{"formula": "OsAl", "sg": "Pm-3m, cubic", "case": "Re dissolved, chemical-potential range limited by precipitation of the pure elements or by vacancies forming spontaneously, without other compounds as competing phases", "xc": "RPBE on r²SCAN geometries", "remark": "the same calculation in r2SCAN missed its lab check; this route is in doubt", "equilibrium E_a for Os-vacancy-assisted diffusion from the ground-state site, Os-rich [eV]": 4.40, "equilibrium activation energy for diffusion by the Os vacancy mechanism, relative to its most stable site (Al-rich limit) [eV]": 3.16}